DFT results

| crystal | theory | remark | log10 k_des (s⁻¹) at 200 °C | log10 k_des (s⁻¹) at 300 °C | log10 k_des (s⁻¹) at 400 °C |
|---|---|---|---|---|---|
| SiCl2I2* on Si-terminated IrSi(011) (setting with b < a < c) | detailed balance with unit sticking on optB88-vdW//rev-vdW-DF2 | the same calculation in rev-vdW-DF2 missed its lab check on binding energies | 8.3 | 9.7 | 10.7 |
| CH3N(CH3)CCH* on Al/Ni-terminated NiAl(110) | detailed balance with unit sticking on RPBE//rev-vdW-DF2 | the same calculation in rev-vdW-DF2 missed its lab check on binding energies | 4.3 | 6.7 | 8.3 |
| H2O adsorbed on Si-terminated t-WSi2(112) | detailed balance with unit sticking on r2SCAN+rVV10//rev-vdW-DF2 | the same calculation in rev-vdW-DF2 missed its lab check on binding energies | 9.5 | 10.4 | 11.0 |
| SiI3OH adsorbate on Mo5Si3(110), Si-terminated | detailed balance with unit sticking on r2SCAN+rVV10//rev-vdW-DF2 | the same calculation in rev-vdW-DF2 missed its lab check on binding energies | 7.7 | 9.5 | 10.7 |
| N2H4 adsorbed on Ru(10-11) | detailed balance with unit sticking on RPBE//rev-vdW-DF2 | the same calculation in rev-vdW-DF2 missed its lab check on binding energies | 7.7 | 9.3 | 10.4 |
| NO adsorbed on the (010) surface of ScSi with mixed Sc/Si termination (lattice parameters c < a < b) | detailed balance with unit sticking on r2SCAN+rVV10//rev-vdW-DF2 | the same calculation in rev-vdW-DF2 missed its lab check on binding energies | -20.3 | -13.9 | -9.4 |
| SiH3F adsorbed on Si-terminated tetragonal MoSi2(112) | detailed balance with unit sticking on rev-vdW-DF2 | this method missed its lab check on binding energies | 12.2 | 12.6 | 12.8 |
| Al(CH3)2I adsorbed on Mo(111) | detailed balance with unit sticking on RPBE//rev-vdW-DF2 | the same calculation in rev-vdW-DF2 missed its lab check on binding energies; some starts fell apart, so it may be short-lived | -5.3 | -1.1 | 1.8 |